First-principles data

At the DFT (r2SCAN) level, niobium germanium carbide MAX phase shows a density ρ of 7.82 g/cm3, a cohesive energy of 6.69 eV atom⁻¹ and a DOS at the Fermi level of 0.325 per eV per atom. In the lab, it shows a density of 7.7 g/cm³ (theoretical density from lattice parameters).
According to hybrid DFT (HSE06), MnCrF5 in C2/c has a ΔE_f of -3.0 eV atom⁻¹.
According to DFT (r2SCAN), a tetragonal Zr₅MnSb₂(110) slab in I4/mcm has a surface energy σ of 1.4 J m-2.
At the derived from AMSET without the carriers' screening of phonons (r2SCAN's bands fitted to HSE06's, with spin-orbit coupling), and from the phonons' Boltzmann equation (r2SCAN) level, ZrCuSiAs-type LaZnAsO shows a p-type zT_max at 900 K with κ_lat extrapolated from 300 K of 0.448.
According to r2SCAN+U, tetragonal Mn₃Pt₃₄O₄₀ in I4/mmm (remark: the magnetic order is undecided) has a maximum atomic magnetic moment μ_max of 4.08 Bohr magnetons, a μ_0M of 0.11 T, an absolute value of the spin polarization at E_F of 5 % and a lowest energy among non-FM spin configurations, referenced to FM of -1 meV per magnetic atom.
At the r2SCAN+U level, Ca14CuCdO16 in Pmmm shows a magnetic moment per atom of 0.0 μ_B/atom.
According to DFT (r2SCAN), tetragonal NaLiS in P4/nmm has a modulus of rigidity (G) of 26 GPa and an E of 64 GPa.
At the hybrid DFT (HSE06) level, SrGa2As2 in P2/m shows a calculated bandgap energy of 0.9 eV.
At the DFT (r2SCAN) level, a tetragonal BaSr₃Ti₄O₁₂(100) slab in P4/mmm shows a surface energy σ of 1.2 J m-2.
According to r2SCAN0, SrCa3O4 in Pm-3m (remark: without LO-TO splitting) has a maximum zone-center phonon frequency (no LO-TO splitting) of 417 1/cm.
According to r2SCAN+rVV10, the (101) surface of Sc3CuSi2 in Pnma has a work function of 3.0 eV.
At the DFT (r2SCAN) level, hexagonal LaPtIn in P6̄2m shows a mean atomic volume of 24 Å3/atom.
According to DFT (r2SCAN), a hexagonal ScNbN₂(101̄1) slab in P6₃/mmc has a surface energy σ of 2.6 J m-2.
According to r2SCAN, from the Fermi surface, tetragonal Li₂YTa₂O₇ in I4/mmm has an average unscreened plasma frequency of 2.80 eV.
According to r2SCAN+U, with HSE06's ε∞, Gd3CuO6 in P-1 has a static dielectric constant of 16.
At the DFT (r2SCAN) level, rhombohedral ZnIrF₆ in R3̄ shows a K_0 of 39 GPa.